First-principles data

Task: estimate the rev-vdW-DF2 result for HCO adsorbed on CO-precovered Mo(110) with 12.5 CO per nm² (surface cell area 1.12 nm²).
Answer: shortest adsorbate-to-substrate C–Mo bond distance 2.19 angstrom, shortest adsorbate-to-substrate O–Mo bond distance 2.03 angstrom, intra-adsorbate C–H bond length 1.10 angstrom and intra-adsorbate C–O bond length 1.42 angstrom